DFT results

NaInS$_{2}$(10-14) [R-3m] covered by CdS(110) [F-43m] by r2SCAN+rVV10 with HSE06 band edges → valence offset (film less substrate) 0.363 eV, conduction offset (film less substrate) -0.331 eV
BiO$_{2}$(001) [C2/c] covered by CaF$_{2}$(111) [Fm-3m], coincidence cell 2 by r2SCAN+rVV10 with HSE06 band edges → valence offset (film less substrate) -2.45 eV, conduction offset (film less substrate) 4.73 eV
P4/nmm NdOCl(001) on I-42d MgGeP2(001) by r2SCAN+rVV10 → work of separation 0.542 J/m², shortest distance across 2.57 Å, interface dipole -0.248 eV
Hf/HfSiO$_{4}$ gate stack by r2SCAN meta-GGA (remark: a learned potential made the glass; this method failed a lab check: effective work function on HfO₂) → effective work function 3.84 eV
TiAl(101)/YF$_{3}$(001) stack by r2SCAN+rVV10 → spacing 1.49 Å
TaNi$_{2}$(001) [I4/mmm] grown on CaO(100) [Fm-3m] by r2SCAN+rVV10 (remark: this method failed a lab check: work of separation) → work of separation 0.952 J/m²
Fm-3m NaCl(100) on P-3m1 Nd2O2Se(01-11) by r2SCAN+rVV10 → work of separation 0.654 J/m², shortest distance across 2.34 Å, interface dipole -0.544 eV
BN(110) [F-43m] covered by Mg$_{2}$Si(110) [Fm-3m] by r2SCAN+rVV10 with HSE06 band edges → valence offset (film less substrate) 2.64 eV, conduction offset (film less substrate) -2.62 eV
Sc$_{5}$Hf$_{6}$B$_{10}$C$_{6}$ (space group P-3m1) by r2SCAN+rVV10 → shear modulus 193 GPa, Young's modulus 445 GPa
TiSi$_{2}$(021) [Cmcm] grown on Na$_{2}$Te(110) [Fm-3m], coincidence cell 2 by r2SCAN+rVV10 (remark: this method failed a lab check: work of separation) → work of separation 0.608 J/m²
PbCl$_{2}$(100) [Pnma] covered by BiOCl(001) [P4/nmm] by r2SCAN+rVV10 with HSE06 band edges → valence offset (film less substrate) 0.103 eV, conduction offset (film less substrate) -0.792 eV
In3GaN4 (space group I-42m) by HSE06 hybrid DFT → calculated least direct gap 0.93 eV, calculated band gap with spin-orbit coupling 0.92 eV
ZrB$_{2}$(10-11) [P6/mmm] grown on AlSb(110) [F-43m] by r2SCAN+rVV10 → shortest distance across 2.10 Å, interface dipole -0.235 eV
Ti4Ga2N (space group P4/mmm), (110) surface by r2SCAN meta-GGA → work function 3.92 eV
CuInSe$_{2}$(110) [I-42d] covered by NaBr(110) [Fm-3m] by r2SCAN+rVV10 with HSE06 band edges → valence offset (film less substrate) -2.46 eV, conduction offset (film less substrate) 2.14 eV
CdS(110) [F-43m] grown on Ge(110) [Fd-3m] by r2SCAN+rVV10 → work of separation 1.61 J/m², shortest distance across 2.35 Å, interface dipole 0.0230 eV